Simulation summary

Crystal, Symmetry, Theory, Magnetic moment [Bohr magnetons per atom]
LaAgSn, "P6₃mc, hexagonal", DFT (PBE), 0.00
As₂SeS₂, "C2, monoclinic", r²SCAN+rVV10, 0.00
LiCrGe2O6, R3, r2SCAN meta-GGA, 0.00
K₂PtC₂, "P3̄m1, trigonal", r²SCAN+rVV10, 0.00